First-principles data

* Zr₂ScSi (I4̄m2, No. 119): PET-OMAD-S (machine-learned potential) (remark: without LO-TO splitting) highest phonon wavenumber at q = 0 (without LO–TO splitting) 262 cm^-1
* Cd₂RaSb₂ (P3̄m1, No. 164), at 4 GPa: DFT (r2SCAN) (remark: without LO-TO splitting) highest phonon wavenumber at q = 0 (without LO–TO splitting) 152 cm^-1